DFT results

Calculations on the (110) surface of CuBS2 (I-42d) (7.0 Å film) with revTPSS (remark: doubtful: it includes the strain energy of another functional's geometry) yield a surface energy of 0.22 J/m².
Calculations on Ti3NbSi2Ge2 (Pmmm) with PBEsol yield a density of states within about 0.4 eV of the Fermi level of 0.605 states/eV per atom.